| Formula | Space group | Case | Method | Remark | Result |
|---|---|---|---|---|---|
| BeLa<sub>3</sub>CrS<sub>7</sub> | P6<sub>3</sub> | V<sub>S</sub><sup>×</sup> center (site 2 of 3), 24-atom supercell | DFT (PBEsol) | not the ground state | net spin magnetic moment per cell 6 Bohr magnetons; largest atomic spin magnetic moment 2.538 Bohr magnetons |
| Zr<sub>3</sub>TiN<sub>4</sub> (100) surface | I4/mmm | 6.7-Å-thick slab | r2SCAN meta-GGA | - | nearest-neighbor distance averaged over all atoms 2.180 Å; film thickness t from the outermost nuclear positions 4.661 Å; minimum distance between any two atoms 2.026 Å |
| Ta2WO6 | P42/mnm | - | PET-OMat-S (machine-learned potential) | doubtful: it relaxed to a cell whose proportions differ from the given one's by over 8% | bulk elastic modulus 208 GPa |
| HfTiIr<sub>4</sub>Zn<sub>2</sub> | P4/mmm | Ti<sub>Ir</sub><sup>×</sup> center, 32-atom simulation cell, with respect to the elemental phases | DFT (PBEsol) | - | energy of formation 1.42 eV |
| YInSe3 | P3m1 | neutral Se vacancy (next to 1 In), 35-atom cell | HSE06+D3(BJ) | - | calculated largest E<sub>g</sub> near the Fermi energy 1.855 eV; calculated HOMO-LUMO gap 1.855 eV |
| Pb<sub>6</sub>CdSnS<sub>8</sub> | P2/m | V<sub>S</sub><sup>×</sup> center (next to 5 Pb and 1 Sn), 32-atom supercell | HSE06 hybrid DFT | - | calculated largest E<sub>g</sub> near the Fermi energy 0.734 eV; calculated HOMO-LUMO gap 0.734 eV |
| LaHfSbO<sub>6</sub> (11-20) surface | P312 | 8.1-Å-thick slab | HSE06 hybrid DFT | - | nearest-neighbor distance averaged over all atoms 1.994 Å; film thickness t from the outermost nuclear positions 7.123 Å; minimum distance between any two atoms 1.896 Å |
| Co<sub>4</sub>PtNi<sub>4</sub> | I4/mmm | V<sub>Ni</sub><sup>×</sup> center, 27-atom simulation cell, with respect to the elemental phases | BEEF-vdW | doubtful: it includes the strain energy of another functional's geometry | energy of formation 1.49 eV |
| Ir<sub>2</sub>Zn<sub>2</sub>B (100) surface | P4/mbm | 8.5-Å-thick slab | r2SCAN meta-GGA | - | γ<sub>surf</sub> 2.47 J/m^2 |
| Sr<sub>2</sub>Ca<sub>2</sub>Sn<sub>3</sub>PbTe<sub>8</sub> | C2/m | - | HSE06 hybrid DFT | - | calculated band gap 1.66 eV |
| TiMnRhGe | F-43m | (110) surface, 12.6 Å film | rev-vdW-DF2 | - | work function 4.63 eV |
| monoclinic La<sub>2</sub>CoMnO<sub>6</sub> (010) surface | - | 10.8-Å-thick slab | r2SCAN meta-GGA | - | largest atomic spin magnetic moment 2.750 Bohr magnetons |
| GeBi<sub>2</sub>Te<sub>4</sub> | R-3m | Mo<sub>Ge</sub> center, 1/4 substitution | r²SCAN+rVV10 | - | lattice parameter a 4.329 Å; unit-cell parameter c 41.78 Å; average nearest-neighbor distance at the 6-coordinate dopant site 2.878 Å; per-atom volume change ΔV/V<sub>0</sub> -0.719 % |
| MoVS3Te | P3m1 | Cr substituting for Mo (3-fold site), 1 in 6 | r²SCAN+rVV10 | doubtful | electronic DOS in a window of about ±0.4 eV centered on the Fermi energy 0.275 states/eV per atom; spin polarization near E<sub>F</sub> -25.44 %; net spin magnetic moment per cell 6.177 Bohr magnetons; largest atomic spin magnetic moment 2.006 Bohr magnetons |
| Ti<sub>2</sub>CoNi | Amm2 | - | r2SCAN meta-GGA | - | electronic DOS in a window of about ±0.4 eV centered on the Fermi energy 0.754 states/eV per atom |
| Pd2AuCu2 | - | (001) film, about 9 Å thick ({110} on the underlying tetragonal axes) | DFT (PBEsol) | - | calculated band gap 0.00 eV |
| V<sub>7</sub>Pt | I4/mmm | - | TASK | - | electronic DOS in a window of about ±0.2 eV centered on the Fermi energy 0.666 states/eV per atom |
| Sc2Ru4GaAl | P4/mmm | Sn substituting for Ga, 1 in 4 | DFT (PBEsol) | - | electronic DOS in a window of about ±0.4 eV centered on the Fermi energy 1.001 states/eV per atom |
| Zr4C2TeSe | P-6m2 | - | HSE06 hybrid DFT | - | electronic DOS in a window of about ±0.4 eV centered on the Fermi energy 0.193 states/eV per atom |
| NaLiTe | P4/nmm | - | DFT (PBEsol) | - | calculated band gap 2.30 eV |
| KGdS2 | R-3m | N substituting for S, 12.5% N | r2SCAN meta-GGA | doubtful | net spin magnetic moment per cell 27 Bohr magnetons; largest atomic spin magnetic moment 7.001 Bohr magnetons |
| SnHfNb<sub>2</sub>S<sub>8</sub> | P2/m | Sn<sub>Nb</sub><sup>×</sup> center (site 1 of 2), 24-atom simulation cell, with respect to the elemental phases | r²SCAN+D3(BJ)-ATM | - | energy of formation 2.04 eV |
| PbCdSe<sub>2</sub> | P6<sub>3</sub>mc | - | rSCAN | - | reciprocal of the direction-averaged inverse hole effective mass 1.263 mₑ |
| CaPd<sub>4</sub>P<sub>2</sub> (001) surface | P4<sub>2</sub>/mnm | 7.4-Å-thick slab | r²SCAN+D3(BJ) | - | γ<sub>surf</sub> 1.73 J/m^2 |
| MgHfAs<sub>2</sub> (11-20) surface | R-3m | 11.4-Å-thick slab | HSE06 hybrid DFT | - | VBM depth below vacuum 4.55 eV |
| Sc<sub>2</sub>VAsO<sub>8</sub> | I-4m2 | - | DFT (PBEsol) | - | enthalpy of formation -2.59 eV per atom |
| MnPd2O6 | P-31m | sheet, 1 layer | DFT-LDA | - | VBM depth below vacuum 7.78 eV |
| MnPdTe4 | C2/m | - | DFT (PBEsol) | - | bulk elastic modulus 51 GPa |
| RuCu<sub>3</sub>Al<sub>6</sub> | P3m1 | Pb<sub>Al</sub> center (site 1 of 6), 1/18 substitution | r2SCAN meta-GGA | - | electronic DOS in a window of about ±0.4 eV centered on the Fermi energy 0.208 states/eV per atom |
| Sc5Bi4Te | I4/m | neutral Sc vacancy (next to 5 Bi and 1 Te), 30-atom cell | HSE06 hybrid DFT | - | electronic DOS in a window of about ±0.4 eV centered on the Fermi energy 0.142 states/eV per atom |
| LaZr<sub>2</sub>Ga<sub>2</sub> (100) surface | I4/mmm | 4.3-Å-thick slab | AM05 | - | work function 2.47 eV |
| Mg<sub>3</sub>TiNi<sub>4</sub> (110) surface | P4/mmm | 4.2-Å-thick slab | r2SCAN meta-GGA | - | nearest-neighbor distance averaged over all atoms 2.432 Å; film thickness t from the outermost nuclear positions 3.269 Å; minimum distance between any two atoms 2.313 Å |